Calculations on Zn6P3BrCl2 (P31m, trigonal) with PBE+D3(BJ) (remark: doubtful: the cell and its end members may not have kept one structure) yield a mixing energy relative to Zn2PBr and Zn2PCl in the P3m1 structure of -0.255 meV atom⁻¹.